DFT results

Formula & Symmetry & System & Theory & Remark & Result \\
\hline
α-Al$_{2}$O$_{3}$ & - & rhenium at the aluminum position, charge state -2 & r²SCAN & such values missed their lab check, which had only other elements & defect-induced change in the 2p binding energy of one aluminum atom 2.5 Å from the center of the defect (initial-state model, relative to the perfect crystal) -0.98 eV; Al 2p ΔBE (initial state, defective minus perfect crystal, 3-atom average at 2.7 Å from the defect center) -0.93 eV; Al 2p ΔBE (initial state, defective minus perfect crystal, 2-atom average at 3.3 Å from the defect center) -0.94 eV; defect-induced change in the 2p binding energy of one aluminum atom 3.5 Å from the center of the defect (initial-state model, relative to the perfect crystal) -0.97 eV \\
2H-AlN & - & boron at the aluminum position paired with beryllium at the aluminum position, charge state -1 & r²SCAN & such values missed their lab check, which had only other elements & defect-induced change in the 2p binding energy of one aluminum atom 2.5 Å from the center of the defect (initial-state model, relative to the perfect crystal) -0.53 eV; Al 2p ΔBE (initial state, defective minus perfect crystal, 3-atom average at 2.6 Å from the defect center) -0.49 eV; defect-induced change in the 2p binding energy of one aluminum atom 3.3 Å from the center of the defect (initial-state model, relative to the perfect crystal) -0.36 eV; Al 2p ΔBE (initial state, defective minus perfect crystal, 2-atom average at 3.4 Å from the defect center) -0.56 eV; defect-induced change in the 2p binding energy of one aluminum atom 4.0 Å from the center of the defect (initial-state model, relative to the perfect crystal) -0.32 eV \\
zinc-blende AlAs & F-43m & Te on As's site next to a vacancy of As, charge 0 & r²SCAN & such values missed their lab check, which had only other elements; one k-point can split like atoms by about 0.3 eV & defect-induced change in the 2p binding energy of one aluminum atom 1.8 Å from the center of the defect (initial-state model, relative to the perfect crystal) 0.20 eV; Al 2p ΔBE (initial state, defective minus perfect crystal, 2-atom average at 2.8 Å from the defect center) 0.10 eV; Al 2p ΔBE (initial state, defective minus perfect crystal, 2-atom average at 3.4 Å from the defect center) 0.21 eV; defect-induced change in the 2p binding energy of one aluminum atom 3.8 Å from the center of the defect (initial-state model, relative to the perfect crystal) -0.10 eV; defect-induced change in the 2p binding energy of one aluminum atom 4.4 Å from the center of the defect (initial-state model, relative to the perfect crystal) 0.37 eV; defect-induced change in the 2p binding energy of one aluminum atom 5.9 Å from the center of the defect (initial-state model, relative to the perfect crystal) -0.18 eV \\
rhombohedral LaAlO$_{3}$ & R$\bar{3}$c, rhombohedral & fluorine at the oxygen position paired with strontium at the lanthanum position, charge state 0 & r²SCAN & such values missed their lab check, which had only other elements & Al 2p ΔBE (initial state, defective minus perfect crystal, 2-atom average at 2.5 Å from the defect center) 0.26 eV \\